First-principles data

WC run on SnGe2SiSeS7 in P1 (remark: doubtful: it includes the strain energy of another functional's geometry) finished: energy of mixing from SnGe2SiSe8 and SnGe2SiS8 in the P2 structure = 6.218 meV/atom